DFT results

S impurity at the bcc W Σ5 (310)[001] symmetric tilt GB, 1.26 solute atoms per nm²; r2SCAN meta-GGA (remark: this method missed its lab check); impurity segregation energy at its preferred segregation site, relative to its preferred site in bulk tungsten (negative if bound) -3.02 eV